DFT results

At the rev-vdW-DF2 level, Ir(CO)/Ir(111) shows a shortest bond between an Ir atom of the adsorbate and an Ir atom of the surface of 2.50 angstrom, an intramolecular Ir–C bond length of the adsorbed species of 1.85 angstrom and an intramolecular C–O bond length of the adsorbed species of 1.16 angstrom.